Computed values

a-GeSe2, reaction Ge-Se + H2S → Ge-SH + H-Se of one molecule with one Ge-Se bond, in the product structure for one 2.4 Å bond of the attacked GeSe4 unit, selected for low transition-state energy, the leaving Se bridging 2 Ge at an angle of 81°; r²SCAN+rVV10 (remark: a learned potential made the glass); Bader charge on the attacked Ge atom 1.08 e; Bader charge q(Se) of the leaving atom -0.30 e; Bader charge of the sulfur from the molecule -0.38 e; net atomic charge of the transferred H from Bader analysis 0.02 e
a-GeS2, reaction Ge-S + H2S → Ge-SH + H-S of one molecule with one Ge-S bond, at a single typical bond 2.26 Å long, where the attacked germanium has 4 Ge–S bonds and the leaving sulfur has 2 S–Ge bonds 82° apart, ahead of the molecule's arrival; r²SCAN+rVV10 (remark: a learned potential made the glass); Bader charge on the attacked Ge atom 1.39 e; Bader charge q(S) of the leaving atom -0.71 e